First-principles data

Within HSE06 hybrid DFT, Ag2 S2 Se2 Si1 Zn1 (C2, No. 5) is found to have a calculated Eg^dir of 2.015 eV.
Within rVV10, C2H5N3S3 (Cc) is found to have a softest optical mode frequency at q = 0 (negative if unstable) of 32.98 cm⁻¹.
Within MS2, Al1 Ga1 N6 Y4 (C2/m, No. 12) (at the lattice parameters of Y₄GaScN₆) is found to have a calculated band gap of 1.13 eV.
Within rVV10, Se10 Ti4 Zr1 (P3̄m1, No. 164) (remark: without LO-TO splitting) is found to have a highest optical phonon frequency at Γ of 284 cm⁻¹.
Experimentally, Ir3 Ta1 (Pm-3m) has a density of 20.6 g/cm³ (approximate). Within r2SCAN meta-GGA, Ir3 Ta1 (R3̄m, No. 166) is found to have a calculated density of 21.23 g/cm^3, an average distance from each atom to its closest neighbor of 2.724 angstrom, a unit-cell edge length a of 5.532 angstrom, a c-axis length of 20.12 angstrom and a shortest interatomic distance involving Ir of 2.715 angstrom.
Within HSE06+D3(BJ), S2 Se4 Ti2 V1 (P3m1, No. 156) (at the lattice parameters of Nb₂VS₂Se₄) is found to have a D(E) averaged from about 0.2 eV below to about 0.2 eV above EF of 0.067 states/eV per atom, a spin polarization near the Fermi level of 34.30 % and a max. atomic spin moment ms of 1.285 μ_B.
Within r2SCAN meta-GGA, C4 Ge1 Si4 Sn1 (Cm, No. 8) ((010) biaxial strain, ε = -1.2%) is found to have a unit-cell edge length a of 17.17 angstrom, a lattice parameter b of 3.292 angstrom, a c-axis length of 4.729 angstrom, a calculated density of 4.535 g/cm^3, an average distance from each atom to its closest neighbor of 1.948 angstrom and a shortest Ge–neighbor distance in the first coordination shell of 2.267 angstrom.
Fe4 Ga1 (I4/m, No. 87) was studied in PBEsol+DMFT, where its largest screened d-shell local moment in the paramagnetic phase equals 1.441 μ_B, its largest instantaneous d-shell magnetic moment equals 2.202 μ_B and its quasiparticle mass enhancement factor m*/mb equals 3.504.